DFT results

r2SCAN+rVV10 run on bare Rh(111), surface Rh atom (bonded to 9 Rh, and to N of the adsorbate; 0.2 Å above the adsorbate-free surface's top heavy atom) beside reacted N2O (split into N2 (on Rh) and O (on Rh)), coverage 1.01 per nm² (remark: other products may be lower) finished: smallest bonded Rh–Rh distance = 2.66 Å, Rh-Rh bond length (max) = 2.81 Å, Rh–N bond length to the adsorbate = 1.92 Å